[r2SCAN] WCo2Ni (space group I4/mmm, tetragonal): heat of formation = 0.10 eV atom⁻¹
[RPA@r2SCAN] MgIn2SiN4 (space group I-42m): heat of formation = -0.62 eV atom⁻¹
[HSE06] ZnPd2In (space group Fm-3m, cubic): heat of formation = -0.70 eV atom⁻¹
[r2SCAN] Ti3Rh2NiGaAl2 (space group Amm2, orthorhombic): heat of formation = -0.77 eV atom⁻¹
[r2SCAN] RhNiP (space group F-43m, cubic): heat of formation = -0.67 eV atom⁻¹
[r2SCAN+rVV10] Nb2Mn3Ge (space group R-3m, rhombohedral): heat of formation = -0.23 eV atom⁻¹
[r2SCAN+D3(BJ)-ATM] TiBC (space group P63/mmc, hexagonal): heat of formation = -0.61 eV atom⁻¹
[r2SCAN] Al4PAsSb2 (space group P-4m2): heat of formation = -0.42 eV atom⁻¹
[LDA] Sc2Si (space group P63/mmc, hexagonal): heat of formation = -0.66 eV atom⁻¹
[PET-OMat-S (machine-learned potential)] Y2GaSi2 (space group P4/mbm): heat of formation = -0.72 eV atom⁻¹
[HSE06] IrPt2Al3 (space group Cmmm, orthorhombic): heat of formation = -1.08 eV atom⁻¹
[revTPSS] CaCdSi (space group P63/mmc) (remark: doubtful: it includes the strain energy of another functional's geometry): heat of formation = -0.35 eV atom⁻¹
[mBEEF] Sc2SnAs (space group R-3m, rhombohedral): heat of formation = -1.02 eV atom⁻¹
[MS-PBEl] ZnLaPt (space group P4/nmm) (remark: doubtful: it includes the strain energy of another functional's geometry): heat of formation = -0.84 eV atom⁻¹
[HSE06] Zr2NiIn (space group P4/mmm, tetragonal): heat of formation = -0.31 eV atom⁻¹
[WC] Ca2Pt2Cd (space group Immm, orthorhombic) (remark: doubtful: it includes the strain energy of another functional's geometry): heat of formation = -0.83 eV atom⁻¹